First-principles data

Task: estimate the r2SCAN+U result for Cu32Cd15PdO64 [#1] (remark: the magnetic order is undecided).
Answer: largest atomic magnetic moment 0.54 Bohr magnetons, saturation magnetization 0.02 T and magnitude of the spin polarisation of the Fermi-level density of states 26 %

Q: What does r2SCAN give for the (1 0 -2) facet of Gd4O4(BO3)Cl [#14]?
A: The surface energy is 0.7 J/m^2.

Task: estimate the r2SCAN+U result for KAuO [I4/mmm].
Answer: E_form -1.0 eV/atom

Task: estimate the r2SCAN+U result for Li2NiSnO4 [#10].
Answer: K_0 118 GPa

Task: estimate the r2SCAN result for Hf12TiN7 [#148].
Answer: volume per atom 15 Å3/atom

Q: What does the study of a defect (r2SCAN, against HSE06's band edges) give for nitrogen at an interstitial site in cubic cadmium telluride [#216]?
A: The defect formation energy for a midgap Fermi level, minimized over the allowed atomic chemical potentials is 4.60 eV and the formation energy of the interstitial with the Fermi level at midgap, referenced to the pure element is 3.57 eV.

Task: estimate the r2SCAN+rVV10 result for Eu2InGe [#57].
Answer: volume per atom 27 Å3/atom

Task: estimate the r2SCAN result for the (0001) facet of Hf2Rh3In2 [#160].
Answer: surface energy 1.5 J/m^2